First-principles data

* titanium disilicide (space group Cmcm, no. 63), Mn_Si, most favorable crystallographically distinct site, rich conditions limited only by the pure elements or spontaneous vacancies, no other intermetallics or compounds included: DFT-r2SCAN (remark: not checked against measurements) solution energy of Mn under Ti-rich conditions, relative to bulk Mn -0.39 eV, solution energy of Mn under Si-rich conditions, relative to bulk Mn 0.32 eV
* amorphous Si₄O₅N₂ with one added Sn atom, charge state q = +2, electron chemical potential at midgap, average over the cells' most stable sites: r2SCAN+rVV10 on r2SCAN geometries (remark: not checked against measurements; a learned potential made the glass) solution energy referenced to bulk Sn 1.97 eV, solution energy (atomic Sn reference) -1.42 eV
* Ta (space group P42/mnm), Ir on Ta's site, the lowest of the inequivalent sites: PBEsol on r2SCAN geometries (remark: not checked against measurements) solution energy of Ir relative to bulk Ir -1.92 eV
* Al3Sc (space group Pm-3m), Ca on Sc's site: optB86b-vdW on r2SCAN geometries (remark: not checked against measurements) solution energy of Ca relative to bulk Ca and bulk Sc 1.18 eV
* amorphous Si₃N₄ with one added Pt atom, charge state q = -1, electron chemical potential at midgap, average over the cells' most stable sites: DD-PBE0 on r2SCAN geometries (remark: not checked against measurements; a learned potential made the glass; the guest binds to a flaw of the glass in some cells; charge or spin leaves the guest in some cells; the glass settled further in some cells) solution energy (atomic Pt reference) -2.88 eV
* amorphous Ge₂As₃Se₅ with one added Ru atom, charge state q = -1, electron chemical potential at midgap, average over the cells' most stable sites: r2SCAN+rVV10 on r2SCAN geometries (remark: not checked against measurements; a learned potential made the glass; the guest binds to a flaw of the glass in some cells; the glass settled further in some cells) solution energy referenced to bulk Ru 0.24 eV, solution energy (atomic Ru reference) -6.43 eV
* zirconium diboride (space group P6/mmm, no. 191), Os_B: optB86b-vdW on r2SCAN geometries (remark: not checked against measurements; may not be converged with the cell's size) solution energy of Os relative to bulk Os and bulk B 6.47 eV
* a-Y₂Si₂O₇, one N2 molecule, lowest-energy site in one cell, centered 2.47 Å from the nearest atom of the pristine glass, shortest contact N–O 2.54 Å: r2SCAN on r2SCAN+rVV10 geometries (remark: not checked against measurements; a learned potential made the glass) energy of solution from the gas phase (negative if energetically favourable) 0.57 eV
* NbSi2 (space group P6222), Os on Nb's site, rich limits set by the pure elements or spontaneous vacancies, ignoring other compounds: RPBE on r2SCAN geometries (remark: not checked against measurements) solution energy of Os under Nb-rich conditions, relative to bulk Os 1.24 eV, solution energy of Os under Si-rich conditions, relative to bulk Os -0.34 eV
* Ta2AlC (space group P63/mmc), Mo on Al's site: DFT-r2SCAN (remark: not checked against measurements) solution energy of Mo relative to bulk Mo and bulk Al 1.21 eV
* a-TiSi₂O₆, one N2 molecule, lowest-energy site in one cell, centered 3.07 Å from the nearest atom of the pristine glass, shortest contact N–O 2.94 Å: rev-vdW-DF2 on r2SCAN+rVV10 geometries (remark: not checked against measurements; a learned potential made the glass) energy of solution from the gas phase (negative if energetically favourable) -0.25 eV
* molybdenum mononitride (space group Pnma, no. 62), Oᵢ, most stable configuration, O on the site of a displaced N atom, 6 Mo and 4 N neighboring O, host N left off lattice positions, relative to O₂ gas: r2SCAN+rVV10 on rescaled r2SCAN geometries (remark: not checked against measurements; the defect's cell may have distorted, which slightly raises its energy; the lowest interstitial has a host atom off its site, which may take a high barrier to reach; in the undisturbed crystal it would dissolve less, bind to vacancies much more strongly and perhaps move faster) solution energy without ZPE correction 0.84 eV, impurity solution energy after r2SCAN zero-point correction 0.85 eV
* OsAl (space group Pm3̄m, no. 221), Ru_Os, chemical potentials bounded by the elemental phases or spontaneous vacancy formation, competing compounds not considered: DFT-r2SCAN (remark: not checked against measurements) solution energy of Ru under Os-rich conditions, relative to bulk Ru -0.53 eV, solution energy of Ru under Al-rich conditions, relative to bulk Ru -1.41 eV
* TiB2 (space group P6/mmm), Hf on Ti's site, rich limits set by the pure elements or spontaneous vacancies, ignoring other compounds: optB86b-vdW on r2SCAN geometries (remark: not checked against measurements; may not be converged with the cell's size) solution energy of Hf under Ti-rich conditions, relative to bulk Hf 0.51 eV, solution energy of Hf under B-rich conditions, relative to bulk Hf -2.78 eV
* amorphous SiOₓ with x = 1.75 (modelled as Si40O70), one HF molecule, at one cell's lowest site, centred 2.74 Å from the nearest atom of the undisturbed glass, closest contact H to O 1.77 Å: PBE0-D3(BJ) on r2SCAN+rVV10 geometries (remark: not checked against measurements; the glass is a bond-switching model) energy of solution from the gas phase (negative if energetically favourable) -0.37 eV
* amorphous WO₃ with one added In atom, charge state q = +3, electron chemical potential at midgap, average over the cells' most stable sites: HSE06 on r2SCAN geometries (remark: not checked against measurements; a learned potential made the glass; the glass settled further in some cells; this method may prefer other sites) solution energy (atomic In reference) -8.22 eV
* trimolybdenum silicide (space group Pm3̄n, no. 223), Nb_Si: optB86b-vdW on r2SCAN geometries (remark: not checked against measurements) solution energy of Nb relative to bulk Nb and bulk Si 2.13 eV
* an extra Rh atom in amorphous Hf2Si2O5N2, charge +2, Fermi level at mid-gap, mean over cells' lowest sites: PBEsol on r2SCAN geometries (remark: not checked against measurements; a learned potential made the glass) solution energy referenced to bulk Rh 3.08 eV, solution energy (atomic Rh reference) -3.60 eV
* Ta2C (space group P-3m1), Pt on C's site, rich limits set by the pure elements or spontaneous vacancies, ignoring other compounds: optB86b-vdW on r2SCAN geometries (remark: not checked against measurements) solution energy of Pt under Ta-rich conditions, relative to bulk Pt 4.33 eV, solution energy of Pt under C-rich conditions, relative to bulk Pt 6.32 eV
* single interstitial V atom in a-Ta₃₆Si₁₄N₅₀, atom relaxed after insertion at the largest voids, unweighted mean over sites: PBEsol on r2SCAN geometries (remark: not checked against measurements; a learned potential made the glass; the glass settled further at some sites; an estimate, as the glass settled further at some sites) solution energy referenced to bulk V -0.56 eV
* ruthenium dioxide (space group P4₂/mnm, no. 136), N at a vacancy trap on the O sublattice, N adjacent to 3 Ru, relative to the defect-free crystal and gas-phase N₂, pure O as reservoir for the removed O: RPBE on rescaled r2SCAN geometries (remark: not checked against measurements; run without spin, though r2SCAN would give the crystal moments) solution energy without ZPE correction 2.28 eV, impurity solution energy after r2SCAN zero-point correction 2.30 eV
* TaB2 (space group P6/mmm), interstitial W: optB86b-vdW on r2SCAN geometries (remark: not checked against measurements; it pushes an atom of B off its site) solution energy of W relative to bulk W 9.96 eV
* an extra Ir atom in amorphous HfAl2O5, charge +1, Fermi level at mid-gap, mean over cells' lowest sites: r2SCAN+rVV10 on r2SCAN geometries (remark: not checked against measurements; a learned potential made the glass; the glass settled further in some cells) solution energy referenced to bulk Ir 2.58 eV, solution energy (atomic Ir reference) -4.99 eV
* HfB2 (space group P6/mmm), Os on B's site: DFT-r2SCAN (remark: not checked against measurements; may not be converged with the cell's size) solution energy of Os relative to bulk Os and bulk B 6.91 eV
* vanadium nitride (space group P6̄m2, no. 187), Mn_N, chemical potentials bounded by the elemental phases or spontaneous vacancy formation, competing compounds not considered: DFT-r2SCAN (remark: not checked against measurements) solution energy of Mn under V-rich conditions, relative to bulk Mn 4.93 eV, solution energy of Mn under N-rich conditions, relative to bulk Mn 7.64 eV
* added Ir atom in a-SiOCN (11% H), charge state q = -1, electron chemical potential at midgap, average over the cells' most stable sites: DFT-r2SCAN (remark: not checked against measurements; the glass is a bond-switching model) solution energy referenced to bulk Ir 2.82 eV, solution energy (atomic Ir reference) -4.28 eV
* W2C (space group P-31m), Be on C's site, the lowest of the inequivalent sites: PBEsol on r2SCAN geometries (remark: not checked against measurements) dissolution energy of Be with bulk Be and diamond as reference states 1.75 eV
* Ni₂Al₃ (space group P3̄m1, no. 164), La_Al, most favorable crystallographically distinct site: DFT-r2SCAN (remark: not checked against measurements) solution energy of La relative to bulk La and bulk Al 2.73 eV
* Ti₂AlC (space group P6₃/mmc, no. 194), Be_Al: DFT-r2SCAN (remark: not checked against measurements) solution energy of Be relative to bulk Be and bulk Al 1.63 eV
* ScAl (space group Pm3̄m, no. 221), Ta_Sc: RPBE on r2SCAN geometries (remark: not checked against measurements) solution energy of Ta relative to bulk Ta and bulk Sc 1.34 eV
* amorphous Nb₂O₅ with one added Rh atom, charge state q = -1, electron chemical potential at midgap, average over the cells' most stable sites: PBEsol on r2SCAN geometries (remark: not checked against measurements; a learned potential made the glass; the glass settled further in some cells) solution energy referenced to bulk Rh 2.99 eV, solution energy (atomic Rh reference) -3.68 eV
* vanadium aluminum carbide (space group P6₃/mmc, no. 194), bound O–vacancy pair, with the vacancy on the V site,, O coordinated by 3 Al and 1 V, vacancy formation energy included, O from H₂O releasing H₂, removed V referenced to elemental V: PBEsol on rescaled r2SCAN geometries (remark: not checked against measurements) solution energy without ZPE correction 3.05 eV, impurity solution energy after r2SCAN zero-point correction 2.85 eV